DFT-PBEsol gives ScCo2Sn (Fm-3m) (+3% biaxial strain in the (001) plane, other dimensions held) a lowest zone-center optical phonon frequency (negative if imaginary) of 158.4 1/cm.
PET-OMat-S (machine-learned potential) predicts that Ga3 Nb1 (I4/mmm) (+1.6% [001] uniaxial strain, lateral dimensions fixed) has a lowest zone-center optical phonon frequency (negative if imaginary) of 80.90 1/cm.
PET-OMat-S (machine-learned potential) predicts that F2 Fe2 O1 Pb2 S2 (I4/mmm) (under biaxial strain of -1% in the (001) plane) has a lowest zone-center optical phonon frequency (negative if imaginary) of 37.91 1/cm.
rVV10 gives Al1 C1 Cl4 Cu1 O1 (P-1) a lowest zone-center optical phonon frequency (negative if imaginary) of 31.54 1/cm.
SevenNet-l3i5 (machine-learned potential) gives Nb1 O4 Tl1 (P2/c) a lowest zone-center optical phonon frequency (negative if imaginary) of 73.94 1/cm.
DFT-PBEsol predicts that Cu4 La1 Zn1 (F-43m) has a lowest zone-center optical phonon frequency (negative if imaginary) of 97.76 1/cm, a dimensionless electron–phonon coupling λel-ph of 0.469 and a conduction-electron mean free path at 300 K of 4.191 nm.
DFT-PBEsol predicts that As3 Cs2 Mg4 Na2 P1 (I4mm) (at a pressure of 4 GPa) has a lowest zone-center optical phonon frequency (negative if imaginary) of 60.37 1/cm.
DFT-PBEsol predicts that Ga2 N1 P1 (R3m) (under biaxial strain of +1.5% in the (0001) plane) has a lowest zone-center optical phonon frequency (negative if imaginary) of 66.01 1/cm.
PET-OMat-S+D3(BJ) (machine-learned potential) gives In2 S1 Se5 Y2 (Cm) a lowest zone-center optical phonon frequency (negative if imaginary) of 28.54 1/cm.
HSEsol predicts that Fe2 Pd3 Zn1 (P4/mmm) (remark: doubtful: the run may have ended in a false, metastable or unconverged electronic or spin state) has a lowest zone-center optical phonon frequency (negative if imaginary) of -251.2 1/cm.
SOGGA gives Ba1 C2 Fe2 (I4/mmm) (under biaxial strain of -1.5% in the (001) plane) a lowest zone-center optical phonon frequency (negative if imaginary) of 95.84 1/cm.
HSE12s gives Pt4Sn (I4/m) a lowest zone-center optical phonon frequency (negative if imaginary) of 85.62 1/cm.